DFT results

* H/Si(111) with one H atop every surface Si atom, recoil ejection of Si from the surface, kick along the outward normal to the Si atom, which has 4 Si-Si bonds to the surface and lies 2.26 Å below the highest atom, 1.15 nm² cell at 0 K: RPBE on r2SCAN geometries (remark: the same calculation in r2SCAN missed its lab check on differences between elements' cohesive energies) unrelaxed binding energy of Si (cost of removal as a neutral atom, all atoms fixed) 8.40 eV